First-principles data

compound & symmetry & system & theory & result \\
\hline
BaFCl & P4/nmm, No. 129 & at the lattice parameters of PbFCl & LDA & hole effective mass (harmonic mean over directions) 1.226 mₑ \\
SnSi3 & Fmm2, No. 42 & +1.5% (010) biaxial strain & SevenNet-l3i5 (machine-learned potential) & energy relative to the unstrained structure 3.685 meV per atom; average in-plane stress (tensile positive) 1.537 GPa \\
Al5B2P7 & Imm2, No. 44 & under biaxial strain of +3% in the (001) plane, other dimensions fixed & PBEsol & hole effective mass (harmonic mean over directions) 0.295 mₑ; energy relative to the unstrained structure 20.70 meV per atom; average in-plane stress (tensile positive) 5.954 GPa \\
Cs2Sn2Cl3Br3 & Pmm2 & -2.4% biaxial strain in the (001) plane & r2SCAN & cell parameter a 5.566 Å; lattice parameter b 7.948 Å; c-axis length 8.300 Å; density ρ 3.841 g/cm^3; mean NN distance 2.949 Å; min. Br–1NN distance 2.789 Å \\